Calculated properties

1. NbMo in P4/nmm, (100)-oriented surface, d$_{slab}$ = 6.8 Å: DFT (r2SCAN) N(E) within ~0.2 eV of E$_F$ 1.033 states/eV per atom
2. NbFe$_4$B$_2$, (100) film, roughly 8 angstroms thick, using the ordered phase's crystallographic axes, outermost iron atoms replaced by ruthenium: DFT (PBEsol) vacuum work function 4.90 eV
3. ScNiSn in Pnma, (100) surface, 6.6 Å film: HSE12 (remark: doubtful: it includes the strain energy of another functional's geometry) specific surface energy 1.62 J/m^2
4. CaCoNiGe$_2$ in I-4m2, (100)-oriented surface, d$_{slab}$ = 7.9 Å: hybrid DFT (HSE06) calculated bandgap 0.00 eV